Within PET-OMat-S (machine-learned potential), Ni₃Ti [Pm3̄m] (on the lattice of TiRh3) (remark: without LO-TO splitting) is found to have a highest phonon wavenumber at q = 0 (without LO–TO splitting) of 154 cm-1.
Ag [R3̄m] was studied in r²SCAN, where its ρab (phonon-limited, 300 K) equals 2.048 μΩ-cm, its phonon-limited resistivity along the c axis at 300 K equals 1.974 μΩ-cm, its λe-ph equals 0.156 and its conduction-electron mean free path at 300 K equals 43.92 nm. Experimentally, Ag (Fm-3m) has a resistivity of 1.6 μΩ cm (bulk) and an electron–phonon coupling constant of 0.1 (empirical, from tunnelling, Tc and specific heat).